| Compound | Space group | System | Theory | Remark | Formation energy [eV/atom] | lab value |
|---|---|---|---|---|---|---|
| MnNiSi4 | P4/mmm | - | WC | doubtful: it includes the strain energy of another functional's geometry | -0.32 | - |
| HfCuGa2 | Cmcm | - | r²SCAN+SOC | - | -0.36 | - |
| ordered GaSCl0.5I0.5 | Pmm2 | - | r²SCAN+rVV10 | - | -0.83 | - |
| Fe3Pt2Ni5 | P4/mmm | - | WC | doubtful: it includes the strain energy of another functional's geometry | -0.05 | - |
| SrTiAs2O8 | C2/c | - | r²SCAN | - | -2.30 | - |
| InRuO3 | Pnma | - | PBEsol | - | -1.17 | - |
| Ge4SF6 | R3 | - | r²SCAN+rVV10 | - | -1.81 | - |
| CuAl | Pm-3m | - | RPA@r²SCAN | - | -0.12 | CuAl (η2, C2/m): formation enthalpy -39.9 kJ/mol |
| Ni2Cu7 | P-31m | - | r²SCAN | - | 0.02 | - |
| AlLuO3 | R-3c | - | PBEsol | - | -3.14 | - |
| Mg2HfGeO6 | R3 | R3 ordered phase, 54% dissimilar pairs | rMS-RPBEl | doubtful: it includes the strain energy of another functional's geometry | -2.47 | - |
| Mg2ZnCdO4 | C2/m | - | mBEEF | - | -2.09 | - |
| ScInS2 | P63/mmc | - | PET-OMAD-S (machine-learned potential) | - | -1.36 | - |
| C3Cl3BrN2S3 | P21/m | - | LDA | doubtful: it includes the strain energy of another functional's geometry | 0.04 | - |
| Zr3CN2 | P63/mmc | - | PET-OMat-S (machine-learned potential) | - | -1.43 | - |
| ordered Hg0.25Cd0.75S0.875Se0.125 | P3m1 | - | MACE-MPA-0 (machine-learned potential) | - | -0.52 | - |
| Li2InBiBr6 | R-3 | - | r²SCAN | - | -1.29 | - |
| CdSnO3 | R-3 | R-3 ordered phase, 62% dissimilar pairs | SevenNet-l3i5 (machine-learned potential) | - | -1.30 | - |
| TiV5 | P-3m1 | - | PET-OMat-S (machine-learned potential) | - | 0.05 | - |
| ordered Al0.8Ga0.2As | I-4 | - | LDA | doubtful: it includes the strain energy of another functional's geometry | -0.44 | - |
| Y2S2Te | Immm | - | PBEsol | - | -1.89 | - |
| Ti6TaAl5 | P2/m | - | PBEsol | - | -0.33 | - |
| As2Te5 | C2/m | - | PET-OMAD-S (machine-learned potential) | doubtful: it includes the strain energy of another functional's geometry | 0.06 | - |
| C2H7N3S2 | P-1 | - | r²SCAN | doubtful: it includes the strain energy of another functional's geometry | 0.00 | - |
| LaPtPb2Si | I4mm | - | OFR2 | - | -0.51 | - |
| ordered Mg0.25Cd0.75S0.75Se0.25 | Fmmm | - | HSE06 | - | -0.81 | - |
| TaRhAuZn | I-4m2 | - | BEEF-vdW | - | -0.16 | - |
| MoNi2Ag | P4/mmm | - | RPA@r²SCAN | - | 0.12 | - |
| In2Au2Sn | P3m1 | - | PET-MAD-S 1.6 (machine-learned potential) | - | -0.06 | - |
| WTiS2Se2 | P3m1 | - | r²SCAN+rVV10 | - | -0.96 | - |
| CdZn3GeO6 | R3m | - | PBEsol | - | -1.30 | - |
| Ti4SnN2 | Cmcm | - | r²SCAN | - | -1.25 | - |